Computed values

* aluminum nitride, Be–S complex (Be$_{Al}$–S$_{N}$), charge +1, spin 1/2, about Cs symmetry, nucleus: Al with 4 N at 1.89 to 1.90 Å, 1.9 Å from the atom with the most spin: DD-PBE0 on HSE06 geometries (remark: the isotropic part lacks core polarization) ²⁷Al isotropic hyperfine coupling constant -26.8 MHz, b(²⁷Al) = (A$_∥$ − A$_{iso}$)/2 0.83 MHz